DFT results

formula; case; theory; remark; surface stress along the 5.92 Å cell edge (tensile positive) [N/m]; in-plane surface stress normal to the 5.92 Å lattice vector (positive = tensile) [N/m]; abs. shear surface stress (along the 5.92 Å cell axis) [N/m]
(110) slab in vacuum with 10 cation layers cleaved from bulk rock-salt MgO (space group Fm-3m); 2×2 in-plane cell, uptake of 5 H2O per face per 50 Å²; r2SCAN+rVV10; not checked against measurements; -2.92; -1.75; 0.00